DFT results

| Formula | Space group | Method | Unscreened plasma energy of free electrons [eV] | Least unscreened plasma energy over polarisations [eV] | Lowest plasmon [eV] | Sunlight absorbed by an opaque piece [%] | Daylight through a 10 nm film [%] | Width of hyperbolic range [eV] |
|---|---|---|---|---|---|---|---|---|
| VRu2Ir | P1 | r²SCAN | 4.13 | 3.73 | 10.73 | 31 | 7 | 0.00 |